First-principles data

PBE run on Hf1 P1 Sb1 W1 [Imm2], +2.4% isotropic strain within the (001) plane finished: longest distance from Sb to its first shell of neighbours = 2.899 Å, strain normal to the (001) plane = -2.386 %
rev-vdW-DF2 run on Bi2 Ga1 Sb1 Te6 [Cm], -0.75% isotropic strain within the (100) plane finished: longest distance from Sb to its first shell of neighbours = 3.298 Å, strain normal to the (100) plane = 0.897 %
PBEsol run on S1 Sb2 [Cmce], pressure: 4 GPa finished: longest distance from Sb to its first shell of neighbours = 3.135 Å, change in volume = -7.202 %
PBEsol run on O10 Sb2 Ta1 V1 [Amm2] finished: longest distance from Sb to its first shell of neighbours = 2.004 Å
PBEsol run on ordered AlAs0.5Sb0.5 [Pmn21], -1.5% [010] uniaxial strain finished: longest distance from Sb to its first shell of neighbours = 2.652 Å, mean transverse strain = 0.392 %
PBEsol run on La1 O6 Sb1 Ti2 [Cm], pressure: 16 GPa finished: longest distance from Sb to its first shell of neighbours = 2.291 Å, change in volume = -9.324 %
PBEsol run on In2AlAs2Sb [Imm2], -3% uniaxial strain along [001] finished: longest distance from Sb to its first shell of neighbours = 2.766 Å, mean transverse strain = 1.065 %
PBEsol run on In4GaAs2Sb3 [Cm], +1.5% biaxial strain in the (100) plane finished: longest distance from Sb to its first shell of neighbours = 2.851 Å, strain normal to the (100) plane = -1.156 %
PBEsol run on Au4 In7 Sb1 [Amm2], pressure: 2 GPa finished: longest distance from Sb to its first shell of neighbours = 2.829 Å, change in volume = -2.502 %
PBEsol run on Cd3 Pd3 Sb2 [Pm], +3% isotropic strain within the (010) plane finished: longest distance from Sb to its first shell of neighbours = 3.429 Å, strain normal to the (010) plane = -3.847 %
PBEsol run on In1 Sb1 [Immm] finished: longest distance from Sb to its first shell of neighbours = 3.202 Å